Zr4TiSn3O16 in Pmm2 by MACE-MPA-0 (machine-learned potential) (remark: doubtful: the cell and its end members may not have kept one structure) => enthalpy of mixing ΔH_mix from the Pmma end members ZrTiO4 and ZrSnO4 0.824 meV atom⁻¹